Within HSE06, a Ga dangling bond (backed by three As) near the interface of Al2O3 on In0.5Ga0.5As(110) (1.2 Å into the In0.5Ga0.5As from interface 1, the upper (110) face of In0.5Ga0.5As against Al2O3, total charge 0, reaction: Ga-H + H′2 → Ga-H′ + HH′) (remark: one path at one site in one model; not checked against measurements) is found to have an energy of the reaction's starting structure, taking the isolated uncharged passivated site plus H2 in vacuum as zero of 0.63 eV, a transition state (TS) energy with the non-interacting neutral passivated defect and H2 gas molecule as the reference of 1.33 eV and an energy of the reaction end point, taking the isolated charge-neutral passivated site plus H2(g) as zero of 0.15 eV.